Calculated properties

- HgPbTe2 in Amm2, no. 38: r2SCAN+rVV10 (remark: doubtful) mean Fermi velocity 4.620 10⁵ m/s
- GaNi3 in I4/mmm, no. 139, -0.75% [110] uniaxial strain: AM05 mean Fermi velocity 1.841 10⁵ m/s
- CdPd in Pm-3m, no. 221: DFT (PBEsol) (remark: doubtful) mean Fermi velocity 7.980 10⁵ m/s
- Au2Ca in P6/mmm, no. 191: HSE12s (remark: doubtful) mean Fermi velocity 10.42 10⁵ m/s
- ZnCu2W in P4/mmm, no. 123: r2SCAN-L (remark: doubtful) mean Fermi velocity 6.405 10⁵ m/s
- Ga2NiAu in P3m1, no. 156: DFT (PBEsol) (remark: doubtful) mean Fermi velocity 6.274 10⁵ m/s
- SnNiAg2 in P3m1, no. 156: DFT (PBEsol) (remark: doubtful) mean Fermi velocity 5.766 10⁵ m/s
- Tl3Lu in Pm-3m, no. 221: r2SCAN+rVV10 mean Fermi velocity 7.861 10⁵ m/s
- Al2CaSb in P4/mmm, no. 123, lattice fixed to that of CaIn2Sb: HSE06 hybrid DFT (remark: doubtful) mean Fermi velocity 7.137 10⁵ m/s
- simple cubic elemental tin: PBEsol+D3(BJ) (remark: doubtful) mean Fermi velocity 13.54 10⁵ m/s, elastic constant C11 156.5 GPa, elastic constant C12 13.05 GPa
- L12 FePd3 in Pm-3m, at 5 GPa: r2SCAN meta-GGA (remark: doubtful) mean Fermi velocity 3.790 10⁵ m/s
- AlCu2Eu in R-3m, no. 166: DFT (PBEsol) mean Fermi velocity 2.385 10⁵ m/s, spin polarisation near the Fermi level 62.27 %, shear modulus (Hill average) 33.06 GPa, Young's modulus (Hill average) 84.13 GPa, elastic constant C11 155.6 GPa, elastic constant C12 52.08 GPa